Relaxed structures from a DFT study of Zn on Al's site in Al7BN8 (Cm)

They can include metastable forms and reference structures, such as a clean host or a free molecule. Learned potentials proposed many of the starting structures, and made any amorphous part.

A periodic cell (Al41B6N48Zn, charge -2, net moment 1 μB), relaxed in DD-RSH-CAM with forces of up to 0.14 eV/Å left:
96
Lattice="9.7657 0 0.0055 4.8829 -9.1373 0.0027 -0.0177 0 -10.5579" pbc="T T T"
Al 4.986 -6.099 -10.542
N 8.003 -3.036 -10.528
Al 9.88 -3.041 -10.531
Al 4.999 -0.014 -10.535
Al 12.276 -7.582 -9.674
Al 2.482 -4.601 -9.682
Al 7.374 -4.547 -9.667
N 5.335 -7.638 -9.63
Zn 7.362 -7.63 -9.627
N 10.38 -7.595 -9.639
N 5.489 -4.55 -9.638
N 10.368 -4.593 -9.642
N 5.497 -1.563 -9.622
Al 7.367 -1.562 -9.634
Al 2.492 -1.477 -9.643
N 10.369 -1.496 -9.627
Al 4.937 -7.601 -7.856
Al 9.826 -7.644 -7.856
Al 4.955 -4.594 -7.861
Al 9.835 -4.566 -7.866
Al 4.951 -1.519 -7.852
N 12.777 -7.491 -7.808
N 3.035 -4.692 -7.842
N 7.917 -4.457 -7.803
N 7.923 -1.658 -7.784
Al 9.849 -1.531 -7.849
N 3.038 -1.404 -7.785
N 7.948 -7.778 -7.65
N 5.703 -9.136 -7.001
B 7.359 -9.11 -6.969
Al 12.268 -9.129 -6.965
N 5.538 -6.096 -6.976
Al 7.382 -6.117 -6.962
N 10.571 -6.097 -7.03
B 12.214 -6.114 -7.029
Al 2.506 -3.064 -6.985
N 5.708 -3.052 -7.012
N 10.428 -3.055 -6.996
B 7.342 -3.043 -6.996
N 5.552 -0.016 -6.986
N 12.727 -6.097 -5.515
N 7.87 -3.042 -5.41
N 2.987 -0.022 -5.361
Al 9.906 -6.096 -5.258
N 3.131 -3.075 -5.252
Al 9.773 -3.057 -5.276
Al 5.009 -3.049 -5.256
Al 0.133 -0.003 -5.253
Al 4.885 -0.002 -5.269
N 12.901 -9.119 -5.236
Al 4.849 -6.096 -5.249
N 8.021 -6.083 -5.234
N 5.51 -7.602 -4.357
N 10.394 -7.641 -4.358
N 5.504 -4.582 -4.362
Al 7.38 -4.592 -4.365
N 10.396 -4.549 -4.36
Al 2.496 -1.578 -4.357
N 10.376 -1.558 -4.354
N 5.502 -1.505 -4.353
Al 7.385 -1.484 -4.358
Al 7.389 -7.585 -4.347
Al 12.296 -7.588 -4.321
Al 2.53 -4.603 -4.333
Al 4.926 -7.599 -2.582
Al 9.861 -7.611 -2.575
Al 4.918 -4.584 -2.586
Al 9.859 -4.576 -2.58
Al 4.948 -1.545 -2.57
Al 9.84 -1.504 -2.569
N 12.782 -7.871 -2.455
N 7.943 -7.48 -2.517
N 7.938 -4.673 -2.544
N 3.012 -4.313 -2.466
N 3.034 -1.63 -2.53
N 7.927 -1.435 -2.522
Al 12.31 -6.09 -1.8
N 5.545 -9.123 -1.72
Al 7.391 -9.121 -1.693
N 5.732 -6.085 -1.727
B 7.367 -6.062 -1.701
N 10.456 -6.092 -1.735
N 5.543 -3.062 -1.715
Al 7.386 -3.06 -1.702
B 2.463 -3.017 -1.712
N 10.581 -3.028 -1.723
N 5.708 -0.025 -1.733
B 7.339 -0.032 -1.704
N 7.912 -5.988 -0.209
N 2.984 -3.036 -0.105
N 7.855 -0.036 -0.116
Al 14.64 -9.134 0.004
Al 9.775 -6.097 -0.02
N 12.887 -6.079 -0.028
Al 4.88 -3.05 0.002
N 3.185 -0.083 -0.024

A periodic cell (Al41B6N48Zn, charge -3), relaxed in DD-RSH-CAM with forces of up to 0.16 eV/Å left:
96
Lattice="9.7657 0 0.0055 4.8829 -9.1373 0.0027 -0.0177 0 -10.5579" pbc="T T T"
N 7.988 -3.036 -10.526
Al 9.866 -3.03 -10.535
Al 4.984 -0.018 -10.541
N 10.372 -7.595 -9.655
Al 12.271 -7.581 -9.713
Al 2.479 -4.596 -9.722
N 10.363 -4.585 -9.657
Al 7.368 -4.549 -9.67
N 5.332 -7.631 -9.637
Zn 7.356 -7.619 -9.63
N 5.485 -4.551 -9.644
N 5.485 -1.564 -9.62
Al 7.357 -1.564 -9.624
Al 2.482 -1.467 -9.634
N 10.359 -1.489 -9.625
Al 4.927 -7.594 -7.862
Al 9.82 -7.642 -7.869
N 12.769 -7.498 -7.854
N 3.029 -4.681 -7.885
Al 4.946 -4.597 -7.867
Al 9.829 -4.563 -7.88
N 7.911 -4.453 -7.805
N 7.918 -1.652 -7.779
Al 4.944 -1.518 -7.85
Al 9.841 -1.527 -7.847
N 3.032 -1.401 -7.778
N 7.943 -7.776 -7.652
N 10.554 -6.094 -7.06
B 12.211 -6.108 -7.075
N 5.697 -9.133 -7.004
B 7.357 -9.11 -6.964
Al 12.265 -9.109 -6.962
N 5.529 -6.094 -6.974
Al 7.372 -6.115 -6.958
Al 2.503 -3.077 -6.982
N 5.702 -3.051 -7.013
N 10.424 -3.054 -7.002
B 7.338 -3.041 -6.99
N 5.548 -0.011 -6.992
N 12.706 -6.093 -5.62
N 7.871 -3.035 -5.415
N 2.988 -0.024 -5.366
Al 5.007 -9.133 -5.25
Al 9.773 -9.131 -5.266
Al 9.919 -6.093 -5.269
Al 5.001 -3.051 -5.255
Al 9.778 -3.059 -5.276
N 12.895 -9.092 -5.231
Al 4.81 -6.093 -5.229
N 8.025 -6.081 -5.239
N 3.126 -3.096 -5.247
N 5.52 -7.605 -4.366
N 10.396 -7.635 -4.365
N 5.514 -4.574 -4.37
Al 7.381 -4.59 -4.364
N 10.399 -4.549 -4.366
Al 2.493 -1.589 -4.358
N 10.371 -1.554 -4.359
N 5.497 -1.503 -4.358
Al 7.382 -1.466 -4.36
Al 7.391 -7.583 -4.346
Al 12.323 -7.506 -4.283
Al 2.557 -4.678 -4.293
Al 4.873 -7.569 -2.601
Al 9.878 -7.612 -2.579
Al 4.865 -4.609 -2.604
Al 9.876 -4.568 -2.584
Al 4.934 -1.554 -2.573
Al 9.826 -1.489 -2.572
N 7.952 -7.471 -2.518
N 7.947 -4.677 -2.545
N 3.023 -1.589 -2.533
N 7.916 -1.466 -2.525
N 12.751 -7.96 -2.418
N 2.981 -4.217 -2.427
Al 12.341 -6.087 -1.908
N 5.531 -9.103 -1.728
Al 7.377 -9.095 -1.697
N 5.746 -6.083 -1.729
B 7.37 -6.058 -1.709
N 10.467 -6.089 -1.748
N 5.529 -3.075 -1.723
Al 7.372 -3.079 -1.707
B 2.454 -2.974 -1.706
N 10.562 -3.001 -1.719
B 7.329 -0.065 -1.702
N 5.689 -0.046 -1.729
N 7.919 -5.984 -0.21
N 12.882 -6.076 -0.075
N 2.976 -3.007 -0.092
N 7.847 -0.057 -0.102
Al 14.63 -9.128 -0.004
Al 4.994 -6.096 -0.002
Al 9.784 -6.093 -0.039
Al 4.87 -3.05 -0.006
N 3.17 -0.074 -0.022

A periodic cell (Al41B6N48Zn, net moment 1 μB), relaxed in DD-RSH-CAM:
96
Lattice="9.7657 0 0.0055 4.8829 -9.1373 0.0027 -0.0177 0 -10.5579" pbc="T T T"
Al 4.869 -3.048 -10.553
Al 4.983 -6.093 -10.543
N 12.87 -6.073 -10.539
Al 9.887 -3.052 -10.533
N 8.013 -3.043 -10.54
Al 5.12 -0.008 -10.542
Al 7.373 -4.54 -9.662
N 5.346 -7.648 -9.637
N 10.374 -7.589 -9.63
Al 12.278 -7.571 -9.634
Zn 7.325 -7.542 -9.562
Al 2.479 -4.601 -9.639
N 5.489 -4.55 -9.642
N 10.369 -4.597 -9.634
N 5.51 -1.564 -9.63
Al 7.385 -1.571 -9.636
Al 2.462 -1.51 -9.598
N 10.365 -1.497 -9.631
Al 4.957 -4.592 -7.862
Al 9.835 -4.564 -7.856
Al 4.96 -1.522 -7.857
Al 4.931 -7.61 -7.848
Al 9.839 -7.647 -7.842
N 12.779 -7.485 -7.771
N 3.034 -4.703 -7.798
N 7.918 -4.462 -7.806
N 7.923 -1.66 -7.793
Al 9.839 -1.534 -7.844
N 3.042 -1.409 -7.79
N 7.949 -7.792 -7.675
B 7.347 -9.116 -6.968
N 5.542 -6.101 -6.994
Al 7.382 -6.109 -6.965
N 10.586 -6.096 -7.01
B 12.21 -6.106 -6.989
Al 2.497 -3.058 -6.977
N 5.709 -3.056 -7.015
B 7.333 -3.053 -6.996
N 10.424 -3.051 -6.992
N 0.822 0 -7.006
N 5.548 -0.021 -6.986
Al 7.379 -0.01 -6.972
N 12.742 -6.094 -5.393
N 7.86 -3.05 -5.411
N 2.978 -0.015 -5.374
Al 4.876 -6.095 -5.279
Al 9.895 -6.093 -5.255
Al 9.759 -3.051 -5.278
N 3.135 -3.049 -5.255
Al 5.013 -3.05 -5.258
Al 0.133 -0.001 -5.253
Al 4.876 -0.006 -5.275
N 8.02 -0.004 -5.251
N 8.017 -6.086 -5.242
Al 12.262 -7.652 -4.363
N 5.497 -7.589 -4.355
Al 7.378 -7.58 -4.366
N 10.381 -7.642 -4.361
N 5.491 -4.595 -4.36
Al 7.372 -4.598 -4.37
Al 2.495 -4.537 -4.367
N 10.381 -4.545 -4.358
Al 2.491 -1.564 -4.368
N 10.377 -1.555 -4.353
N 5.498 -1.504 -4.357
Al 7.378 -1.494 -4.369
Al 4.96 -7.617 -2.578
Al 9.847 -7.6 -2.585
Al 4.963 -4.551 -2.579
Al 9.842 -4.579 -2.581
Al 4.965 -1.536 -2.581
Al 9.843 -1.511 -2.577
N 12.811 -7.74 -2.516
N 7.928 -7.483 -2.525
N 7.924 -4.675 -2.54
N 3.043 -4.433 -2.519
N 3.04 -1.652 -2.512
N 7.929 -1.394 -2.523
N 5.728 0.001 -1.757
N 5.541 -9.134 -1.711
Al 7.365 -9.116 -1.75
N 5.708 -6.083 -1.737
B 7.349 -6.067 -1.718
N 10.433 -6.092 -1.725
Al 12.265 -6.086 -1.703
B 2.455 -3.043 -1.721
N 5.548 -3.041 -1.709
Al 7.388 -3.041 -1.705
N 10.597 -3.042 -1.73
B 7.346 -0.003 -1.733
N 7.894 -6.025 -0.213
N 2.984 -3.031 -0.122
N 3.24 -0.144 -0.07
N 7.839 -0.011 -0.133
Al 9.764 -6.095 -0.01
Al 9.741 -0.004 0.002

A periodic cell (Al41B6N48Zn, charge +3, net moment 2 μB), relaxed in DD-RSH-CAM with forces of up to 0.15 eV/Å left:
96
Lattice="9.7657 0 0.0055 4.8829 -9.1373 0.0027 -0.0177 0 -10.5579" pbc="T T T"
Al 10.025 -6.108 -10.455
N 8.013 -3.094 -10.537
Al 9.902 -3.063 -10.533
Al 5.054 -0.026 -10.55
Zn 7.095 -7.921 -9.777
N 10.542 -7.648 -9.667
Al 12.414 -7.624 -9.684
Al 7.356 -1.556 -9.655
Al 2.483 -1.53 -9.677
N 5.231 -7.66 -9.642
Al 2.525 -4.593 -9.635
N 5.513 -4.572 -9.644
N 10.421 -4.564 -9.586
N 5.481 -1.579 -9.622
N 10.37 -1.507 -9.641
N 8.171 -6.176 -9.535
Al 7.33 -4.358 -9.444
N 8.262 -6.77 -8.419
Al 10.213 -7.522 -7.899
Al 4.941 -4.568 -7.855
Al 9.804 -1.553 -7.876
Al 4.943 -1.492 -7.851
Al 4.915 -7.612 -7.828
N 12.766 -7.48 -7.757
N 3.062 -4.701 -7.792
Al 9.856 -4.502 -7.821
N 7.899 -1.596 -7.797
N 2.989 -1.4 -7.752
N 7.915 -4.224 -7.689
N 10.372 -9.086 -7.009
N 5.564 -6.101 -7.016
B 12.251 -6.052 -6.957
N 10.642 -6.008 -6.977
Al 2.489 -3.107 -6.956
N 5.684 -3.017 -7.008
B 7.339 -2.96 -6.957
N 10.429 -3.013 -6.964
N 0.851 -0.051 -6.993
Al 7.358 -0.002 -6.956
Al 7.346 -5.811 -6.946
B 2.293 -0.447 -6.781
N 12.745 -6.093 -5.397
N 7.847 -3.008 -5.375
N 2.938 -0.082 -5.45
Al 4.864 -6.097 -5.282
N 8.01 -6.109 -5.308
Al 9.893 -6.091 -5.253
Al 4.992 -3.046 -5.256
Al 9.746 -3.038 -5.258
Al 4.864 -0.016 -5.288
N 3.118 -3.074 -5.246
Al 0.074 -0.025 -5.229
N 7.982 -0.007 -5.243
Al 7.331 -7.623 -4.478
Al 12.23 -7.651 -4.369
N 5.475 -7.605 -4.386
N 10.337 -7.645 -4.366
Al 2.47 -4.555 -4.365
N 5.497 -4.604 -4.377
Al 7.367 -4.576 -4.415
N 5.464 -1.5 -4.363
N 10.349 -4.553 -4.345
Al 2.467 -1.63 -4.322
N 10.366 -1.554 -4.34
Al 7.343 -1.487 -4.341
Al 4.92 -7.678 -2.609
Al 9.826 -7.615 -2.585
N 7.869 -7.463 -2.597
N 7.876 -4.785 -2.558
Al 9.831 -4.609 -2.574
Al 4.92 -4.545 -2.611
Al 4.945 -1.553 -2.582
Al 9.821 -1.54 -2.572
N 12.78 -7.757 -2.528
N 3.014 -4.461 -2.527
N 3.027 -1.692 -2.526
N 7.903 -1.433 -2.514
B 7.198 -6.126 -2.238
N 5.75 -6.118 -1.802
N 5.697 -0.015 -1.761
N 10.372 -6.111 -1.675
Al 12.245 -6.109 -1.725
B 2.446 -3.078 -1.727
N 5.531 -3.072 -1.722
Al 7.354 -3.08 -1.699
N 10.573 -3.075 -1.73
N 0.656 -0.018 -1.729
Al 2.486 -0.049 -1.738
B 7.317 -0.04 -1.737
N 7.851 -0.063 -0.173
N 2.989 -3.074 -0.126
N 3.22 -0.108 -0.059
Al 4.994 -6.083 -0.014
N 12.895 -6.069 -0.012
Al 4.878 -3.052 -0.012
Al 9.709 -0.067 -0.042

A periodic cell (Al41B6N48Zn, charge +3), relaxed in DD-RSH-CAM with forces of up to 0.14 eV/Å left:
96
Lattice="9.7657 0 0.0055 4.8829 -9.1373 0.0027 -0.0177 0 -10.5579" pbc="T T T"
Al 10.008 -6.144 -10.465
N 8.008 -3.094 -10.534
Al 9.892 -3.068 -10.538
Zn 7.136 -7.914 -9.747
N 10.551 -7.671 -9.676
Al 12.402 -7.633 -9.684
Al 7.359 -1.558 -9.652
Al 2.48 -1.54 -9.673
N 5.279 -7.656 -9.641
Al 2.515 -4.604 -9.636
N 5.513 -4.579 -9.644
N 10.399 -4.578 -9.594
N 5.48 -1.586 -9.626
N 10.369 -1.512 -9.643
N 8.292 -6.102 -9.472
Al 7.332 -4.365 -9.432
N 8.347 -6.711 -8.362
Al 10.162 -7.537 -7.92
Al 4.939 -4.567 -7.855
Al 4.944 -1.497 -7.853
Al 9.799 -1.549 -7.877
Al 4.916 -7.611 -7.831
N 12.774 -7.48 -7.768
N 3.054 -4.704 -7.796
Al 9.85 -4.491 -7.817
N 7.897 -1.588 -7.795
N 2.988 -1.396 -7.753
N 7.912 -4.206 -7.676
N 10.367 -9.09 -7.011
Al 12.234 -9.131 -6.963
N 5.558 -6.101 -7.017
B 12.24 -6.053 -6.965
N 10.624 -6.017 -6.988
Al 7.344 -5.807 -6.954
Al 2.49 -3.107 -6.959
N 5.678 -3.015 -7.006
B 7.337 -2.955 -6.952
N 10.431 -3.005 -6.964
N 0.849 -0.047 -6.995
B 2.291 -0.449 -6.778
N 12.736 -6.093 -5.405
N 7.845 -3.001 -5.369
N 2.937 -0.082 -5.448
Al 4.86 -6.095 -5.285
N 8.003 -6.105 -5.307
Al 9.884 -6.093 -5.258
Al 4.988 -3.046 -5.258
Al 9.743 -3.035 -5.257
Al 4.862 -0.018 -5.29
N 3.114 -3.073 -5.248
Al 0.069 -0.024 -5.229
N 7.978 -0.006 -5.25
Al 7.326 -7.618 -4.483
Al 12.225 -7.652 -4.376
N 5.469 -7.604 -4.385
N 10.332 -7.646 -4.368
Al 2.464 -4.554 -4.37
N 5.489 -4.602 -4.377
Al 7.36 -4.574 -4.42
N 5.461 -1.502 -4.363
N 10.344 -4.554 -4.349
Al 2.466 -1.63 -4.321
N 10.365 -1.551 -4.339
Al 7.34 -1.484 -4.34
Al 4.915 -7.68 -2.609
Al 9.827 -7.622 -2.588
N 7.867 -7.463 -2.599
N 7.875 -4.785 -2.56
Al 9.827 -4.61 -2.577
Al 4.915 -4.545 -2.613
Al 4.943 -1.555 -2.583
Al 9.818 -1.541 -2.572
N 12.777 -7.756 -2.534
N 3.008 -4.465 -2.529
N 3.024 -1.69 -2.522
N 7.902 -1.437 -2.515
B 7.195 -6.124 -2.245
N 5.748 -6.119 -1.802
N 5.701 -0.021 -1.764
N 10.373 -6.116 -1.683
Al 12.244 -6.113 -1.721
B 2.444 -3.081 -1.728
N 5.528 -3.074 -1.723
Al 7.352 -3.083 -1.695
N 10.571 -3.077 -1.733
N 0.659 -0.02 -1.731
Al 2.487 -0.044 -1.738
B 7.323 -0.044 -1.738
N 7.861 -0.063 -0.175
N 2.984 -3.082 -0.125
N 3.221 -0.104 -0.051
Al 4.997 -6.088 -0.016
N 12.902 -6.079 -0.008
Al 4.879 -3.062 -0.01
Al 9.721 -0.064 -0.04
Al 5.08 -0.038 0.002
